Simulation summary

monoclinic GaNi2Sc4Ge4(110) (C2/m, no. 12), 7.6 Å thick
functional: r²SCAN
electronic density of states near the Fermi level (within about 0.2 eV): 0.627 states/eV per atom

Sr2NiO3Cl (P4/nmm), (100) surface, 5.7 Å film
functional: HSE06
electronic density of states near the Fermi level (within about 0.2 eV): 0.069 states/eV per atom
near-EF spin polarization: -19.17 %
largest local magnetic moment (spin contribution): 1.224 μ_B